DFT (PBEsol) predicts that orthorhombic Co₆AgCu₇ (Amm2) has a lattice parameter along the a axis of 4.099 angstrom, a lattice parameter b of 2.509 angstrom and a unit-cell parameter c of 30.91 angstrom.

DFT (PBEsol) gives orthorhombic Pt₂Ge (Pnma) a mean density of states in a window of roughly ±0.4 eV centred on EF of 0.245 states/eV per atom.

r2SCAN meta-GGA predicts that the neutral point defect v_Mg in tetragonal Mg₂ZrPt₉ (P4/mmm) (24-atom cell, μi = μi(pure element)) has a formation energy of 3.42 eV.

PBEsol+DMFT predicts that a (110)-oriented orthorhombic CoPt₂Ni surface (Pmm2) (t_film = 6.5 Å) has a largest lasting magnetic moment of any d shell in the paramagnetic regime of 1.731 Bohr magnetons and a max. d-shell μ_inst of 1.980 Bohr magnetons.

r2SCAN meta-GGA gives IrNiCu4Ag (Cm) a mass per unit volume of 11.53 g/cc, an average nearest-neighbor distance ⟨dNN⟩ of 2.497 angstrom, a lattice parameter along the a axis of 8.840 angstrom, a lattice parameter b of 2.612 angstrom, a unit-cell parameter c of 7.654 angstrom and a lattice parameter β (conventional cell) of 92.72 °.

HSE06 hybrid DFT gives Zn substituting for Al in Zr2V3Al (R-3m) (1 in 4) (remark: doubtful: the cell isn't fully relaxed) a mean density of states in a window of roughly ±0.4 eV centred on EF of 1.072 states/eV per atom.

HSE06 hybrid DFT gives a (100)-oriented orthorhombic MgPtPd₄ surface (Cmmm) (t_film = 5.9 Å) a computed energy gap of 0.00 eV.

HSE06 hybrid DFT predicts that the point defect Fe_Pd in tetragonal Sc₂Pd₂Ag (P4/mbm) (1 of 12 replaced) (remark: doubtful) has a substitution energy E_sub of 3.54 eV.

r2SCAN meta-GGA gives the (001) surface of TiNb (P4/nmm) (19.3 Å film) a specific surface energy of 1.64 J/m2.

DFT (PBEsol) predicts that tetragonal MgAgCu₂ (I4/mmm) has a bulk modulus of 107 GPa.

HSE06 hybrid DFT gives the point defect Nb_Cd in wurtzite-stannite Cu₂CdSiS₄ (1 of 4 replaced) a substitution energy E_sub of 1.69 eV.

DFT (PBEsol) gives a (101̄0)-oriented hexagonal FeGa₂Al₆ surface (P6̄2m) (t_film = 6.1 Å) a work function of 4.40 eV.